Computed values

Holes in Ca4NF5 (space group Immm) was studied in r²SCAN + spin-orbit coupling, where its thermoelectric power at 300 K and a carrier density of 1e+18 cm⁻³ equals 727 uV/K, its thermoelectric power at 300 K and a carrier density of 1e+19 cm⁻³ equals 529 uV/K, its thermoelectric power at 300 K and a carrier density of 1e+20 cm⁻³ equals 334 uV/K and its thermoelectric power at 300 K and a carrier density of 1e+21 cm⁻³ equals 160 uV/K.